Calculated properties

Q: What does r2SCANh give for orthorhombic BiSc7Al24N32 (space group No. 35)?
A: The calculated band gap with spin-orbit coupling is 1.39 eV, the density is 3.65 g/cm³ and the energy above competing phases is 258 meV/atom.

Q: What does r²SCAN give for orthorhombic KSCN (potassium sulfocyanide) (space group No. 57)?
A: The energy of formation is -0.53 eV per atom.
Measurements on it find a formation enthalpy of -200.16 kJ/mol (298 K).

Task: estimate the HSE06 result for orthorhombic Na2NiF4 (space group No. 55) (remark: the magnetic order is undecided).
Answer: largest atomic moment 1.75 μB, magnetisation 0.00 T and lead of parallel spins over the best other order 0.0 meV per magnetic atom

Task: estimate the r²SCAN result for Gd2HgO4 (space group C2/m).
Answer: bulk modulus 116 GPa